First-principles data

We ran hybrid DFT (HSE06) on the F_O-Nb_Hf associate in baddeleyite-type HfO2 (charge -1, spin 1/2, on the O site with 3 Hf at a mean 2.08 Å, about C1 symmetry, nucleus: O with 3 Hf at 2.12 to 2.20 Å and 1 Nb at 2.28 Å, 2.28 Å from the atom with the most spin) (remark: this charge is never the stable one) and found that its principal component of A(¹⁷O) with the smallest absolute value is -4.59 MHz, its ¹⁷O A-tensor eigenvalue of intermediate magnitude is 4.78 MHz, its oxygen-17 hyperfine interaction tensor eigenvalue farthest from zero is 6.78 MHz and its A_iso^core(¹⁷O) is 1.75 MHz.

We ran r²SCAN-D4//ωB97X-D3(BJ) on the gas-phase ligand exchange Mo((CH3)3CN)2(N(CH3)2)2 + Al(CH3)3 → Mo((CH3)3CN)2(N(CH3)2)(CH3) + Al(N(CH3)2)(CH3)2 (remark: not checked against measurements) and found that its reaction enthalpy ΔHr (298 K) is -21.0 kJ mol⁻¹.

When Ga on Si's site next to P on Si's site in α-quartz SiO2 (P3221) (charge +1, spin 1/2, about C1 symmetry, nucleus: O with 2 Si at 1.59 to 1.64 Å, 2.59 Å from the atom with the most spin) is calculated with r²SCAN on HSE06 geometries (remark: HSE06, which gave the structure, may spread the hole too far), the ¹⁷O quadrupole coupling constant is -4.83 MHz and the Voronoi atomic spin population ρ is 0.045 electrons.

We ran r²SCAN molecular dynamics on one impact of a neutral 5 eV H atom on F-terminated Si(100)-(2×1) (one F per dimer atom) (normal incidence, aimed 0.1 Å from the highest Si atom, on a line passing 0.59 Å from an F 1.5 Å above the top and 0.10 Å from an Si at the top, slab at 0 K, depths below the host's highest atom, negative above it) (remark: one trajectory, not a mean) and found that its projectile–nearest-atom separation at 0.3 fs is 2.83 Å, its projectile–nearest-atom separation at 2.3 fs is 2.22 Å, its projectile–nearest-atom separation at 4.4 fs is 1.62 Å, its projectile–nearest-atom separation at 6.6 fs is 1.08 Å, its projectile–nearest-atom separation at 9.1 fs is 0.83 Å and its projectile–nearest-atom separation at 11.6 fs is 1.34 Å.

We ran r²SCAN on HSE06 geometries on Si on Zr's site next to Y on Zr's site in monoclinic ZrO2 (P21/c) (charge 0, spin 1/2, about C1 symmetry, nucleus: O with 3 Zr at 2.10 to 2.22 Å and 1 O at 2.18 Å, 2.18 Å from the atom with the most spin) (remark: a lower, rearranged state exists; in a test radical the isotropic part was over 25% off the all-electron value) and found that its a_iso(¹⁷O) is -72.4 MHz and its electron–nuclear dipolar coupling constant T for ¹⁷O (A∥ = A_iso + 2T) is -56.6 MHz.

When the C_Si-Mg_Si associate in β-Si3N4 (P6_3/m, hexagonal) (most stable geometry for each charge state) is calculated with hybrid DFT (HSE06) (remark: the supercell may bias an open shell's anisotropy; not checked against measurements), the ΔEf (q = -1, EF = E_VBM) at a hydrostatic volume change ΔV/V0 = -1.5% is 110 meV, the ΔEf (q = -1, EF = E_VBM) at a hydrostatic volume change ΔV/V0 = +1.5% is -124 meV, the formation enthalpy change of the defect in charge state -1 with -2% equibiaxial strain in the (001) plane, Fermi energy at the valence-band edge is 368 meV, the formation enthalpy change of the defect in charge state -1 with +2% equibiaxial strain in the (001) plane, Fermi energy at the valence-band edge is -558 meV, the formation energy at -1% strain under [100] uniaxial stress relative to the unstrained crystal, charge state -1, energetically most favourable orientation, Fermi level at the valence band maximum is -62 meV and the formation energy at +1% strain under [100] uniaxial stress relative to the unstrained crystal, charge state -1, energetically most favourable orientation, Fermi level at the valence band maximum is -187 meV.

When a C atom (in C2H6N; bonded to 3 H and N; one of 2 alike) of the adsorbed product of the step SiH(NMe2)3 → SiH(NMe2)2* + NMe2* on p(2×2) asymmetric-dimer reconstruction of clean Ge(100) (areal coverage of 0.78 per square nanometer) is calculated with PBEsol ΔSCF on r²SCAN+rVV10 geometries (remark: not checked against measurements; the product may have lower forms), the C 1s CLS (ref.: C bonded to 3 H and N in SiH(NMe2)3 gas) is -1.11 eV.

When interstitial H near the interface of orthorhombic HfO2(100) on amorphous SiO2 (3.5 Å into the orthorhombic HfO2 from interface 1, bonded to 1 O at charge +1, bonded to 3 Hf at charge -1) is calculated with TASK (remark: one site in one model; the same calculation in HSE06 missed its lab check), the thermodynamic transition level (+1/-1) with respect to the valence band maximum of orthorhombic HfO2 is 3.50 eV.

We ran HISS on the Be_Ga-V_Ga associate in GaN (net magnetization 2 μB (q = 0), 3 μB (q = -1)) (remark: the same atoms are lower as another defect; may be a broken-symmetry spin state; the spin is unsure; such values missed their lab check) and found that its emission bandwidth at 0 K for hole capture by a center of charge -1 is 0.43 eV.

We ran DFT (r2SCAN) on the V_Al–Cl complex in V2AlC (P6_3/mmc, hexagonal) (Cl at a site neighboring 3 V) (remark: rough, from a coarse k-mesh) and found that its relaxation volume is 6.1 Å³.

When a single Ta adatom on 1L h-BN is calculated with r²SCAN+rVV10 (remark: functionals disagree on its spin), the d_min(adatom–N) at the lowest-energy adsorption site is 2.29 Å, the elevation above the unadsorbed surface's outermost atom at the energetically lowest site is 2.34 Å, the Bader charge q in the most favorable site is 0.27 e and the Hirshfeld spin moment (absolute value) of the adsorbed atom at its global-minimum adsorption site is 4.19 μB.

When Fe on Zr's site in Pb2ZrTiO6 (R3m) is calculated with hybrid DFT (HSE06) (remark: this method missed its lab check on levels), the zero-phonon line for hole capture in charge state -2 is 2.44 eV, the Franck-Condon shift dFC for capture of a hole by a center of charge -2 is 0.94 eV, the mean phonon energy Eph for capture of a hole by the -2 charge state is 67 meV, the classical barrier for nonradiative hole capture in charge state -2 is 0.60 eV, the photoluminescence peak energy for radiative recombination of a valence-band hole with the defect in charge state -2 is 1.50 eV and the emission bandwidth at room temperature for hole capture by a center of charge -2 is 0.64 eV.

When bulk InP (F-43m) in which Sn substitutes for 6.25% of the P (N_Sn = 1.2×10²¹ cm⁻³) (periodic impurity array (q = 0), undoped r2SCAN+rVV10 latt. params., w/o SOC) is calculated with LAK on r²SCAN geometries (remark: not checked against measurements; its carriers are neither clearly free nor bound; the valence band edge is ill-defined), the calculated mean energy of the in-gap impurity band above the valence band maximum is 0.18 eV, the calculated in-gap impurity band minimum (energy above the VBM) is -0.09 eV, the calculated in-gap impurity band maximum above the valence band edge is 0.48 eV, the filling factor of the impurity band within the energy gap is 76 %, the Sn-projected weight of the in-gap impurity band is 27 % and the contribution from the neighbours of Sn to the impurity band in the band gap is 22 %.

We ran HSE06 at r²SCAN's lattice on Si on Y's site next to interstitial O in cubic Y2O3 (Ia-3) (charge -1, C1 symmetry, local vibrational mode: the 3rd highest of 5 found about its light atoms, mainly a stretch of O-Si) (remark: its lab check passed, but had no case like this) and found that its harmonic vibrational frequency is 877 cm-1.

When a Ga atom (bonded to 5 O at 1.87 to 2.25 Å) in amorphous form of Ga2O3 (defect-free, melt-quenched sample 5) is calculated with LAK on r²SCAN geometries (remark: such values missed their lab check; a learned potential made the glass), the gallium-71 quadrupolar coupling C_Q is -15.4 MHz.

When an Ir_In center in cubic In2O3 (charge +1, spin 1/2, on the In site with 6 O at a mean 2.18 Å, about Ci symmetry, nucleus: In with 6 O at 2.13 to 2.24 Å, 3.35 Å from the atom with the most spin, mean of 2 alike) is calculated with r²SCAN on HSE06 geometries, the CQ(¹¹⁵In) is 130 MHz and the Voronoi atomic spin population ρ is -0.001 electrons.